Computed values

ZrRuB (space group Pmma, no. 51), (211)-oriented surface / PBEsol / surface energy σ 2.80 J m⁻²
Mg₃Al₄O₉ (space group P-1, no. 2) / HSE06 / V/N 9.3 Å³/atom
LaSiAsO₆ (space group P312, no. 149) / r²SCAN / magnetization M 0.00 μB/atom
ThB₄O₈ (space group C2/m, no. 12), (021)-oriented surface / r²SCAN / surface energy σ 0.65 J m⁻²
CuBTe2 (space group Pna21) / HSE06+D3 / formation enthalpy 0.07 eV atom⁻¹
InN (space group F-43m, no. 216) / r2SCAN+rVV10 / magnetization M 0.00 μB/atom
PbCdI4 (space group Pnma) / r2SCAN+rVV10 / shear modulus G 4 GPa / modulus of elasticity 11 GPa
Ba₇Hf₄O₁₃(O₂)₂ (space group C2/c, no. 15) / r2SCAN+rVV10 / calculated density 7.54 g/cm^3 / formation energy ΔE_cp relative to the most competing phases 6 meV per atom / cohesive energy 6.57 eV atom⁻¹
WSeS (space group P-3m1, no. 164), (0001)-oriented surface / band alignment (HSE06, as a correction to r2SCAN+rVV10) (remark: about 0.7 eV less on a face of like energy) / band-edge overpotential for oxygen evolution χ(O₂) at pH 7 (HSE06) 0.13 eV
ordered Ge₀.₅Si₀.₅O₂ (space group P3₁21, no. 152), Hᵢ defect / the study of a defect (r2SCAN, against HSE06's band edges) / energy of formation of the defect with the Fermi energy at the gap centre, in the growth limit that favours it 1.00 eV
ordered LiTe₀.₅S₁.₅ (space group P2₁/c, no. 14), (100)-oriented surface / r²SCAN / surface energy σ 0.16 J m⁻²
MoOsC (space group P6₃mc, no. 186) / r²SCAN / calculated density 14.11 g/cm^3 / formation energy ΔE_cp relative to the most competing phases 191 meV per atom / cohesive energy 7.04 eV atom⁻¹ / Fermi-level density of states 0.26 per eV per atom
MgW2O6 (space group P42/mnm) / r2SCAN+rVV10 / magnetization M 0.00 μB/atom
CoGeTe (space group Pbca), (010) surface / RPBE / C adsorption energy (RPBE) 3.68 eV / CH₃ adsorption energy (RPBE) 0.44 eV / RPBE adsorption energy difference ΔE_C − ΔE_CH₃ 3.24 eV
Ni3Ga2Te2 (space group R-3m) / r²SCAN / formation enthalpy -0.26 eV atom⁻¹
GdHg₁₁PSe₄S₇ (space group Pc, no. 7) / r2SCAN+rVV10 / V/N 26.5 Å³/atom